At the r2SCAN level, monoclinic silver vanadium oxide (Ag7V8O24) (C2) (remark: the magnetic order is undecided) shows a maximum local magnetic moment of 0.17 μB, a μ_0M_s of 0.02 T, a Fermi-level spin polarization magnitude of 94 % and a lowest energy among non-FM spin configurations, referenced to FM of 1 meV per magnetic atom.
According to r2SCAN+rVV10, triclinic EuIn16HfAs6Se36 (P1) (remark: the magnetic order is undecided) has a maximum local magnetic moment of 6.70 μB, a μ_0M_s of 0.05 T and a lowest energy among non-FM spin configurations, referenced to FM of 0.0 meV per magnetic atom.
At the r2SCAN level, orthorhombic barium technetium oxide (Ba2TcO5) (Pnma) shows a maximum local magnetic moment of 0.43 μB and a μ_0M_s of 0.00 T.
At the r2SCAN level, monoclinic sodium zinc cobalt oxide (Na2ZnCoO4) (P2/c) shows a maximum local magnetic moment of 0.84 μB, a μ_0M_s of 0.00 T and a lowest energy among non-FM spin configurations, referenced to FM of -2 meV per magnetic atom.
According to HSE06, monoclinic CdFe15TiGe7O32 (Cm) (remark: the magnetic order is undecided) has a maximum local magnetic moment of 3.49 μB and a μ_0M_s of 0.08 T.
At the r2SCAN+U+rVV10 level, monoclinic nickel molybdenum oxide (NiMo2O7) (P2/c) shows a maximum local magnetic moment of 1.66 μB, a μ_0M_s of 0.00 T and a lowest energy among non-FM spin configurations, referenced to FM of -10.6 meV per magnetic atom.
According to r2SCAN+rVV10, monoclinic lanthanum rhodium telluride (La5RhTe4) (C2/m) (remark: the magnetic order is undecided) has a maximum local magnetic moment of 0.03 μB, a μ_0M_s of 0.01 T and a Fermi-level spin polarization magnitude of 0.00 %.
At the r2SCAN level, triclinic aluminum uranium molybdenum oxide (Al3UMo4O20) (P-1) (remark: the magnetic order is undecided) shows a maximum local magnetic moment of 0.73 μB, a μ_0M_s of 0.00 T and a lowest energy among non-FM spin configurations, referenced to FM of -1 meV per magnetic atom.
According to r2SCAN, hexagonal intermetallic Ta2Co3Ru (P63/mmc) has a maximum local magnetic moment of 1.51 μB, a μ_0M_s of 0.00 T, a Fermi-level spin polarization magnitude of 0.00 % and a lowest energy among non-FM spin configurations, referenced to FM of -31 meV per magnetic atom.
At the r2SCAN level, Sc3Hf11C13 (R3m) (remark: the magnetic order is undecided) shows a maximum local magnetic moment of 0.09 μB, a μ_0M_s of 0.02 T and a Fermi-level spin polarization magnitude of 18 %.
At the r2SCAN+U level, rhombohedral Mg3Ni(O2)4 (R-3) shows a maximum local magnetic moment of 1.67 μB, a μ_0M_s of 0.00 T and a lowest energy among non-FM spin configurations, referenced to FM of -11 meV per magnetic atom.
At the HSE06 level, monoclinic calcium gadolinium gold oxide (Ca8Gd15AuO32) (C2/m) (remark: the magnetic order is undecided) shows a maximum local magnetic moment of 6.87 μB, a μ_0M_s of 0.09 T and a lowest energy among non-FM spin configurations, referenced to FM of -2 meV per magnetic atom.
At the r2SCAN level, trigonal SiB38N37 (P3) (remark: the magnetic order is undecided) shows a maximum local magnetic moment of 0.15 μB and a μ_0M_s of 0.01 T.
According to r2SCAN, Ti3CrC4 (P63/mmc) has a maximum local magnetic moment of 0.73 μB, a μ_0M_s of 0.00 T, a Fermi-level spin polarization magnitude of 0.00 % and a lowest energy among non-FM spin configurations, referenced to FM of -20.7 meV per magnetic atom.
At the r2SCAN level, K6Ir2O9 (Cmcm) shows a maximum local magnetic moment of 0.67 μB, a μ_0M_s of 0.00 T and a lowest energy among non-FM spin configurations, referenced to FM of -4 meV per magnetic atom.
At the r2SCAN level, ZnSc5Nb6O24 (P1) (remark: the magnetic order is undecided) shows a maximum local magnetic moment of 0.69 μB, a μ_0M_s of 0.03 T and a lowest energy among non-FM spin configurations, referenced to FM of 0.0 meV per magnetic atom.
At the r2SCAN level, orthorhombic potassium vanadium oxide (K2VO3) (Cmce) shows a maximum local magnetic moment of 0.60 μB, a μ_0M_s of 0.00 T and a lowest energy among non-FM spin configurations, referenced to FM of -54 meV per magnetic atom.
According to r2SCAN, cubic intermetallic CoPt7 (Fm-3m) has a maximum local magnetic moment of 2.37 μB, a μ_0M_s of 0.46 T, a Fermi-level spin polarization magnitude of 16 % and a lowest energy among non-FM spin configurations, referenced to FM of 45 meV per magnetic atom.
According to r2SCAN+rVV10, rhombohedral EuZnIn12Se7S7 (R3) (remark: the magnetic order is undecided) has a maximum local magnetic moment of 6.86 μB, a μ_0M_s of 0.10 T and a lowest energy among non-FM spin configurations, referenced to FM of 0.0 meV per magnetic atom.
According to r2SCAN+rVV10, triclinic MoSi7Se8S8 (P1) (remark: the magnetic order is undecided) has a maximum local magnetic moment of 1.17 μB, a μ_0M_s of 0.04 T and a lowest energy among non-FM spin configurations, referenced to FM of -1 meV per magnetic atom.
At the r2SCAN level, orthorhombic intermetallic MnFe (Pmma) shows a maximum local magnetic moment of 3.62 μB, a μ_0M_s of 0.00 T and a Fermi-level spin polarization magnitude of 0.00 %.
According to r2SCAN, orthorhombic intermetallic NaFe10Co12Bi2 (Pmmm) (remark: the magnetic order is undecided) has a maximum local magnetic moment of 3.09 μB, a μ_0M_s of 1.71 T, a Fermi-level spin polarization magnitude of 9 % and a lowest energy among non-FM spin configurations, referenced to FM of 0.0 meV per magnetic atom.
According to r2SCAN, rhombohedral titanium sulfide (Ti17S20) (R3m) (remark: the magnetic order is undecided) has a maximum local magnetic moment of 0.54 μB, a μ_0M_s of 0.05 T, a Fermi-level spin polarization magnitude of 0.00 % and a lowest energy among non-FM spin configurations, referenced to FM of -1 meV per magnetic atom.
At the r2SCAN level, cubic iron nickel gallium silicide (FeNi24Ga4Si3) (Pm-3m) shows a maximum local magnetic moment of 3.28 μB, a μ_0M_s of 0.37 T, a Fermi-level spin polarization magnitude of 63 % and a lowest energy among non-FM spin configurations, referenced to FM of 216 meV per magnetic atom.
At the r2SCAN level, Mn15ReN16 (Im-3m) shows a maximum local magnetic moment of 3.39 μB, a μ_0M_s of 0.08 T, a Fermi-level spin polarization magnitude of 13 % and a lowest energy among non-FM spin configurations, referenced to FM of -91 meV per magnetic atom.
At the r2SCAN level, monoclinic lanthanum thorium vanadium oxide (La3ThV4O12) (Pm) shows a maximum local magnetic moment of 1.70 μB, a μ_0M_s of 0.00 T and a lowest energy among non-FM spin configurations, referenced to FM of -20 meV per magnetic atom.
At the r2SCAN level, Mn9Pt2B8 (I-4m2) shows a maximum local magnetic moment of 3.94 μB, a μ_0M_s of 1.00 T, a Fermi-level spin polarization magnitude of 8 % and a lowest energy among non-FM spin configurations, referenced to FM of -20 meV per magnetic atom.
According to r2SCAN, trigonal CuCr2As2S4 (P3m1) has a maximum local magnetic moment of 2.75 μB, a μ_0M_s of 0.00 T, a Fermi-level spin polarization magnitude of 0.00 % and a lowest energy among non-FM spin configurations, referenced to FM of -6 meV per magnetic atom.
At the r2SCAN+U level, monoclinic NiSnSi2O6 (C2/c) shows a maximum local magnetic moment of 1.74 μB, a μ_0M_s of 0.00 T and a lowest energy among non-FM spin configurations, referenced to FM of -2 meV per magnetic atom.
At the r2SCAN level, Co4Ni5Al (Cmmm) shows a maximum local magnetic moment of 2.03 μB, a μ_0M_s of 1.07 T, a Fermi-level spin polarization magnitude of 57 % and a lowest energy among non-FM spin configurations, referenced to FM of 9 meV per magnetic atom.
According to r2SCAN+U, NaNi2Al2Ge2SbO12 (R3) (remark: the magnetic order is undecided) has a maximum local magnetic moment of 1.70 μB, a μ_0M_s of 0.24 T and a lowest energy among non-FM spin configurations, referenced to FM of 0.0 meV per magnetic atom.
According to r2SCAN, Co18Ni14IrCu8Au2 (R-3m) (remark: the magnetic order is undecided) has a maximum local magnetic moment of 2.00 μB, a μ_0M_s of 1.02 T, a Fermi-level spin polarization magnitude of 55 % and a lowest energy among non-FM spin configurations, referenced to FM of 0.0 meV per magnetic atom.